1. Tl2Si2O7 [C2/m]: DFT (r2SCAN) rigidity modulus 44 GPa, E-modulus 120 GPa
2. BaAcSiO3N [Pnma]: DFT (r2SCAN) rigidity modulus 50 GPa, E-modulus 130 GPa